| Crystal | Method | Remark | Result |
|---|---|---|---|
| Ti2O (0001) [P-3m1]/Au (111) [Fm-3m] junction, lattice match 2 | r²SCAN+rVV10 | - | work of separation 4.36 J/m²; shortest distance across 2.71 Å; contact potential -0.490 eV |
| P-43m Cu3TaSe4(110) on Pa-3 FeS2(100), fit 2 | r²SCAN+rVV10 | - | work of separation 0.714 J/m²; shortest distance across 2.17 Å; interface dipole -0.237 eV |
| NbTe4 (111) [P4/mcc]/MoS2 (0001) [P6_3/mmc] junction | r²SCAN+rVV10 | this method failed a lab check: work of separation | work of separation 0.230 J/m² |
| IrAs3 (100) [Im-3]/SrS (100) [Fm-3m] junction | r²SCAN+rVV10 | - | work of separation 0.535 J/m²; shortest distance across 2.45 Å; interface dipole 1.27 eV |
| Sb2Te (0001) [P-3m1]/FeGa3 (111) [P4_2/mnm] junction | r²SCAN+rVV10 | this method failed a lab check: work of separation | work of separation 1.38 J/m² |
| MgO2H2 (0001) [P-3m1]/ZnO (10-10) [P6_3mc] junction | r²SCAN+rVV10 | - | work of separation 0.969 J/m²; shortest distance across 1.72 Å; interface dipole -3.42 eV |
| KCl (110) [Fm-3m]/YPO4 (100) [I4_1/amd] junction | r²SCAN+rVV10 | - | work of separation 0.771 J/m²; shortest distance across 2.43 Å; interface dipole -1.82 eV |
| I41/a NbO2(100) on P42/mnm SnO2(101) | r²SCAN+rVV10 | - | work of separation 1.86 J/m²; shortest distance across 1.80 Å; interface dipole -1.41 eV |
| C2/c Y2MoO6(100) on Pnma Cs2S(100) | r²SCAN+rVV10 | - | work of separation 0.701 J/m²; shortest distance across 2.75 Å; interface dipole 2.01 eV |
| P21/m TaSe3(001) on Fm-3m TiN(100) | r²SCAN+rVV10 | - | work of separation 0.968 J/m²; shortest distance across 2.62 Å; contact potential 2.86 eV |
| P4/mmm NbIr(110) on Fm-3m TaN(100) | r²SCAN+rVV10 | - | work of separation 3.77 J/m²; shortest distance across 2.12 Å; contact potential 1.50 eV |
| Bi4O7 (100) [P-1]/MgBr2 (0001) [P-3m1] junction, lattice match 2 | r²SCAN+rVV10 | - | work of separation 0.172 J/m²; shortest distance across 3.16 Å; interface dipole -0.102 eV |
| Au (100) [Fm-3m]/Ba2NF (10-14) [R-3m] junction | r²SCAN+rVV10 | this method failed a lab check: work of separation | work of separation 1.31 J/m² |
| Y2SiO5 (11-1) [C2/c]/RuAl2 (001) [Fddd] junction, lattice match 2 | r²SCAN+rVV10 | - | work of separation 1.21 J/m²; shortest distance across 1.93 Å; interface dipole -2.09 eV |
| TaB2 (0001) [P6/mmm]/PtS2 (0001) [P-3m1] junction | r²SCAN+rVV10 | this method failed a lab check: work of separation | work of separation 2.68 J/m² |
| GeO2 (10-10) [P3_121]/AgInSe2 (101) [I-42d] junction | r²SCAN+rVV10 | - | work of separation 1.46 J/m²; shortest distance across 2.00 Å; interface dipole 1.67 eV |
| VIr3 (110) [Pm-3m]/TaO2 (110) [P4_2/mnm] junction | r²SCAN+rVV10 | - | work of separation 2.84 J/m²; shortest distance across 1.86 Å; contact potential 0.878 eV |
| F-43m SiGe(110) on Pa-3 PtP2(100) | r²SCAN+rVV10 | - | work of separation 2.51 J/m²; shortest distance across 2.31 Å; interface dipole -0.449 eV |
| LaCu2 (10-11) [P6/mmm]/Ta (110) [Im-3m] junction | r²SCAN+rVV10 | - | work of separation 3.09 J/m²; shortest distance across 2.57 Å; contact potential -1.75 eV |
| Al (100) [Fm-3m]/Bi4Si3O12 (110) [I-43d] junction, lattice match 2 | r²SCAN+rVV10 | this method failed a lab check: work of separation | work of separation 1.12 J/m² |
| LiCoO2 (10-14) [R-3m]/BaTiO3 (100) [P4mm] junction | r²SCAN+rVV10 | - | work of separation 2.59 J/m²; shortest distance across 1.94 Å; interface dipole -0.243 eV |
| P-3m1 HfTe2(0001) on I4/mmm Ca4As2O(101) | r²SCAN+rVV10 | this method failed a lab check: work of separation | work of separation 0.608 J/m² |
| RbH (100) [Fm-3m]/CdSnP2 (110) [I-42d] junction, lattice match 3 | r²SCAN+rVV10 | - | work of separation 0.511 J/m²; shortest distance across 1.77 Å; interface dipole -1.86 eV |
| Fm-3m Co2MnSn(100) on Fm-3m TaN(100) | r²SCAN+rVV10 | - | work of separation 5.05 J/m²; shortest distance across 1.96 Å; contact potential 1.22 eV |
| Mg (0001) [P6_3/mmc]/NbP (103) [I4_1md] junction | r²SCAN+rVV10 | - | work of separation 1.72 J/m²; shortest distance across 2.45 Å; contact potential -1.15 eV |
| Tl (0001)/ZnWO4 (010) stack | r²SCAN+rVV10 | this method failed a lab check: a work of adhesion's change between two substrates | work of separation 0.490 J/m²; work of adhesion (at most twice the metal's surface energy) 0.486 J/m²; contact angle 87.9 degrees |
| Cu (100) [Fm-3m]/Ba2SnO4 (001) [I4/mmm] junction | r²SCAN+rVV10 | this method failed a lab check: work of separation | work of separation 0.760 J/m² |
| SrSi6N8 (010) [Imm2]/CdSe (11-20) [P6_3mc] junction | r²SCAN+rVV10 | - | work of separation 0.996 J/m²; shortest distance across 1.88 Å; interface dipole 0.502 eV |
| BaSrTi2O6 (100) [I4mm] [perovskite (110)]/YScO3 (100) [Pnma] junction | r²SCAN+rVV10 | - | work of separation 2.87 J/m²; shortest distance across 1.90 Å; interface dipole 0.221 eV |
| I41/a BaAu2O4(100) on Pmn21 Ag3PS4(110) | r²SCAN+rVV10 | - | work of separation 1.27 J/m²; shortest distance across 1.59 Å; interface dipole 0.384 eV |
| F-43m SiC(110) on R-3m Bi2Se3(0001) | r²SCAN+rVV10 | - | work of separation 0.635 J/m²; shortest distance across 2.04 Å; interface dipole 0.399 eV |
| MoP2 (010) [Cmc2_1]/WP2 (010) [Cmc2_1] junction | r²SCAN+rVV10 | - | work of separation 3.50 J/m²; shortest distance across 2.50 Å; contact potential -0.121 eV |